DFT results

Crystal  Space group  Theory  Reflectivity for light of wavelength 450 nm [%]  Reflectivity for light of wavelength 550 nm [%]  Reflectivity for light of wavelength 633 nm [%]  Reflectivity for light of wavelength 650 nm [%]
TaNbNi4Ir2  Amm2  r2SCAN  59  60  58  58
Ti4GaAsN2  P-6m2  r2SCAN  53  55  53  53
monoclinic Ag6 Mg2 Sn1  C2/m  r2SCAN  69  72  71  71
monoclinic Mo5 Zr1  C2/m  r2SCAN  58  61  61  62
hexagonal Mg14 Si1 Zn1  P-6m2  r2SCAN  87  87  86  86
La6In5Sb  Immm  r2SCAN  51  59  61  60
tetragonal Ga1 La1 Pd2 Zn1  I-4m2  r2SCAN  48  55  66  66
Mg2Ir12P7  P-6  r2SCAN  49  46  48  48
tetragonal Ti1 V5 W4  P4/mmm  r2SCAN  53  54  54  54
tetragonal Cu1 Pt6 Sc1  P4/mmm  r2SCAN  64  62  55  56
ScH3  Fm-3m  r2SCAN  49  50  51  52
rhombohedral As1 La1 Se1 Y1  R3m  r²SCAN+rVV10  28  24  14  13
tetragonal As4 Cu1 Sn2 Zn1  I-4  r²SCAN+rVV10  34  33  35  35
cubic Al1 Ce3  Pm-3m  r2SCAN  60  67  67  67
cubic Cr1 Nb1 Ru1 Ta1  F-43m  r2SCAN  60  64  68  69
hexagonal Ge1 Ni3 Si2 Ti3  P-62m  r2SCAN  46  51  50  50
La3Pt4Al2  C2/m  r2SCAN  44  50  55  56
hexagonal Ag3 In1 Mg5  P63/mcm  r2SCAN  81  81  83  83
tetragonal Ag3 Ca5  I4/mcm  r2SCAN  67  73  77  78
monoclinic Ca2 In3 Pt2 Zn1  Cm  r2SCAN  49  48  56  58
tetragonal Ca1 Ga3 Ir1  I4mm  r2SCAN  54  69  71  71
trigonal Al2 Rh3 Sc1  P-3m1  r2SCAN  37  49  56  56
SrCu5Si2  Immm  r2SCAN  37  54  66  67
rhombohedral Au2 Bi1 Te1  R-3m  r²SCAN+rVV10  73  73  75  76